First-principles data

| Compound | Symmetry | Theory | Result |
|---|---|---|---|
| Li2PtS2 | Immm, orthorhombic | DFT (r2SCAN) | shortest Pt–S distance 2.35 angstrom; shortest Li–S distance 2.50 angstrom |
| C3Ca2Fe2 | C2/m, monoclinic | DFT (r2SCAN) | interband contribution to ε_2 at 0.5 eV 16; interband contribution to ε_2 at 0.75 eV 22; interband contribution to ε_2 at 1 eV 16; interband contribution to ε_2 at 1.25 eV 13; interband contribution to ε_2 at 1.5 eV 14; interband contribution to ε_2 at 2 eV 20 |
| K2PtCl6-type rubidium hexachlorozirconate | - | r2SCAN+rVV10 | shortest Zr–Cl distance 2.47 angstrom; shortest Rb–Cl distance 3.55 angstrom |
| H2O3PRbSe | Cm, monoclinic | DFT (r2SCAN) | r2SCAN E_g w/o SOC 4.47 eV |
| MgPd3B | C2 | DFT (r2SCAN) | shortest Pd–B distance 2.09 angstrom; shortest Mg–Pd distance 2.65 angstrom |
| Ba6PZn2 | P2_1/c, monoclinic | DFT (r2SCAN) | magnetization 0.020 T; spin polarisation P(E_F) -1 % |
| C14H10N2O5Zn | P2/c, monoclinic | r2SCAN+rVV10 | energy above hull (E_hull) 231 meV per atom; crystal binding energy relative to isolated atoms 5.23 eV/atom; ρ 1.85 g cm⁻³ |
| WNi9Si2 | P4/mmm | DFT (r2SCAN) | DOS at E_F with SOC 0.68 per eV per atom; SOC-corrected cohesive energy 5.10 eV/atom |
| O4Ra2U | Pbam, orthorhombic | r2SCAN+U | maximum integrated spin magnetization within an atomic sphere 1.62 μ_B; relative energy of the lowest-lying non-altermagnetic spin structure (lowest altermagnet taken as zero) -0.5 meV per magnetic atom |
| C2NaO6Pu | Pmc2_1, orthorhombic | r2SCAN shifted to the HSE06 gap | direct absorption onset at α = 1 μm⁻¹ 3.57 eV; computed absorption edge offset above E_g 0.24 eV; direct absorption onset at α = 10 μm⁻¹ 6.27 eV; α at 589 nm (direct transitions only) 0.00 per μm; ideal solar conversion efficiency of a 0.5 micron thick PV cell without phonon-assisted absorption 0.8 % |
| GdO6OsRa2 | Fm-3m, cubic | DFT (r2SCAN) | Gd-projected spin moment magnitude from a calculation with spin-orbit coupling 6.80 μ_B; Os-projected spin moment magnitude from a calculation with spin-orbit coupling 1.31 μ_B |
| P2PdRhSr | I-4m2, tetragonal | DFT (r2SCAN) | volume 17.0 A^3/atom |
| NaO4RbS | P2_1/m, monoclinic | DFT (r2SCAN) | energy above hull (E_hull) 13 meV per atom; crystal binding energy relative to isolated atoms 4.30 eV/atom; ρ 3.24 g cm⁻³ |
| GeSc2Te4 | C2/m, monoclinic | r2SCAN+rVV10 | hole effective mass at 10° from the c axis 0.32 mₑ; hole effective mass along b 0.67 mₑ; valence-band hole effective mass at an angle of 10° to the reciprocal axis a* 1.2 mₑ |
| IO6Rb2Sc | R-3m, rhombohedral | r2SCAN shifted to the HSE06 gap | long-wavelength limit of the optical refractive index n_∞ 1.84; ε_inf 3.37; n at 589 nm 1.87; Δn(λ → ∞) 0.053; birefringence Δn at 589 nm 0.059; Abbe value 37 |
| LiBaAlBi2 | I-4m2 | r2SCAN+rVV10 | electron DOS mass m_de 0.74 mₑ; CB effective density of states at room temperature 1.6e+19 per cm³; energy of the next conduction band above the lowest one 0.02 eV; effective mass of holes 0.14 mₑ; hole DOS mass m_dh 0.54 mₑ; hole effective density of states (Nv) at room temperature 9.9e+18 per cm³ |
| AgBaGa2Mg | Imm2, orthorhombic | DFT (r2SCAN) | spectral position of the reflectivity minimum 700 nm; reflectance at the dip 49 % |
| Mo3Np2Si4 | P2_1/c, monoclinic | DFT (r2SCAN) | average Bader charge of Np 1.17 e; average Bader charge of Mo 0.26 e; average Bader charge of Si -0.78 e |
| NSc2Y | R-3m, rhombohedral | DFT (r2SCAN) | total magnetic moment per atom 0.00 Bohr magnetons per atom |
| LaPt2SrZn2 | P-3m1, trigonal | DFT (r2SCAN) | resistivity–mean free path product along the worst axis 18.5 ×10⁻¹⁶ Ω m² |
| FeLa3LiO8Sr | Amm2, orthorhombic | r2SCAN+U | average electron effective mass 49.00 mₑ |
| AlCoFeO4 | P4_122, tetragonal | r2SCAN+U | effective mass of electrons in the (001) plane 25 mₑ; electron mass parallel to the c-axis 5.0 mₑ |
| FeRh2 | P-3m1, trigonal | DFT (r2SCAN) | ε_1 at 633 nm -18; imaginary part of the dielectric function at 633 nm 32 |
| Na3AlB4O9 | P21/m | hybrid DFT (HSE06) | computed energy band gap 6.77 eV |